According to DFT-r2SCAN, TiZn3Ga3 (R-3m) has a shear modulus G of 53.9 GPa, a Young's modulus of 135 GPa, a Poisson's ratio of 0.25, a crystal density of 6.53 g/cc, a bulk modulus of elasticity of 90.8 GPa and an A_U of 0.49.

According to DFT-r2SCAN, Y2MgAu4Al3 (P-4m2) has an interband contribution to ε_2 at 3 eV of 8.4 and an interband contribution to ε_2 at 5 eV of 7.4.

According to DFT-r2SCAN, Ra2AmIrO6 (Fm-3m) has a frequency of the uppermost O NQR line of 1.41 MHz.

At the DFT-HSE06 level, TiTa4S10 (R3m) shows a calculated energy gap of 0.0 eV. In experiments on Ti0.2Ta0.8S2 (alloy), the band gap is 0 eV (a metal, no gap).

At the DFT-r2SCAN level, ZrCoSn (P-62m) shows a Sn 5p PDOS per atom integrated over occupied states of 3.0 and a normalized first moment of the occupied Sn 5p projected density of states about E_F of -3.46 eV.

According to r²SCAN+rVV10, CsErS2 (R-3m) has an average electron effective mass of 0.46 m_e.

According to r²SCAN+U, SrAg3Co4O12 (Im-3) has a zz component of the Ag electric-field-gradient tensor in its principal axis system of -8.02 ×10²¹ V/m², an electric field gradient asymmetry η at the silver nucleus of 0.34, a zz component of the Sr electric-field-gradient tensor in its principal axis system of 0.00 ×10²¹ V/m², a zz component of the Co electric-field-gradient tensor in its principal axis system of 10.5 ×10²¹ V/m², an electric field gradient asymmetry η at the cobalt nucleus of 0.00 and a Co NQCC (absolute value) of 106 MHz.

According to r²SCAN+U, Na2WMoO6 (P2_1/c) has a zz component of the Mo electric-field-gradient tensor in its principal axis system of -10.5 ×10²¹ V/m², an electric field gradient asymmetry η at the molybdenum nucleus of 0.01, a Mo NQCC (absolute value) of 5.61 MHz and a frequency of the uppermost Mo NQR line of 1.68 MHz.